DFT results

low-density amorphous InGaZnO4 (5.24 g/cm³), Zn atom (neighbours O at 1.95, 1.95, 2.01 and 2.01 Å; nearest metal Zn at 2.96 Å; 4.18 Å from the defect) at interstitial H (charge 0; as H on metal; nearest metals Zn at 1.8 Å, Ga at 3.1 Å, Zn at 3.2 Å, In at 3.2 Å and In at 3.3 Å); HSE06 on r2SCAN geometries (remark: a learned potential made the glass; this form is never the stable one in HSE06); s-orbital spin population in the atom's PAW sphere: 0.001 electrons; on-site p spin magnetisation within the PAW radius: 0.005 electrons; d-orbital spin population in the atom's PAW sphere: 0.004 electrons